DFT results

silylated α-cristobalite SiO2(101) (OSiMe3 coverage 2.4 nm⁻², OH coverage 2.4 nm⁻²), band of the O-H stretch of weakly hydrogen-bonded OH bonded to Si (one mode per cell) at the reacting site after the step O-H* + HfCl4 → O-HfCl3* + HCl, 1.6 nm² cell; r²SCAN+rVV10 (remark: not checked against measurements; one of several forms of this termination; the product may have lower forms); infrared band strength per cell for out-of-plane polarisation: 17 km/mol